DFT results

Task: estimate the r2SCAN+rVV10 result for a free-standing (110) film of 8 cation layers cut from polar orthorhombic (Pca21) ZrO2 (polar axis c, with 3 × (O replaced by 2 F) on each face per 37 Å² cell) (remark: not checked against measurements; it may have no barrier to the lower form; only metastable).
Answer: mean bond length of F bound to 4 cations (inside the film) 2.36 Å and mean Bader charge of F bound to 4 cations (inside the film) -0.81 e